Calculated properties

## ordered Sc0.5Ga0.5N (space group #26)
HSE06+BSE results
power reflection coefficient at 589 nm: 19.84 %
n(589 nm): 2.607